Simulation summary

cubic RhNiCuSi (F-43m, cubic) was studied in HSE06, where its calculated electronic band gap equals 0.0 eV.
orthorhombic La2NiGa (Amm2, orthorhombic) (on the lattice of La2PtGa) was studied in OFR2, where its calculated electronic band gap equals 0.0 eV.
Within WC, hexagonal LaAuAl (P-62m, hexagonal) is found to have a calculated electronic band gap of 0.0 eV.
Within HSE06, monoclinic Sc4AsSb2Bi (P2/m, monoclinic) (-3.6% biaxial strain in the (001) plane, other dimensions held) is found to have a calculated electronic band gap of 0.0 eV.
YAlO3 (Pnma) (+2.4% uniaxial strain along [100]) was studied in LDA (VWN), where its calculated electronic band gap equals 5.5 eV.
FrRuF6 (R-3) was studied in PBEsol, where its calculated electronic band gap equals 1.3 eV.
trigonal ZrHf2SSe5 (P3m1, trigonal) (-1.5% uniaxial strain along [11-20], other dimensions held) was studied in LDA (remark: doubtful: the gap is so narrow that the bands may be crossed or inverted), where its calculated electronic band gap equals 0.1 eV.
Within HSE06, rhombohedral ordered Sn0.4Si0.6 (R3m, rhombohedral) is found to have a calculated electronic band gap of 0.4 eV.